Simulation summary

- CuAl7 in No. 166, (11-20) slab, film thickness 7.1 Å: PET-OMAD-S (machine-learned potential) surface energy 1.1 J/m2
- FeCoB2 in No. 26, (010) slab, film thickness 3.9 Å: PBEsol density of states within about 0.2 eV of the Fermi energy 0.950 states/eV per atom, spin polarization near EF -75.28 %, largest on-site spin moment 2.581 μ_B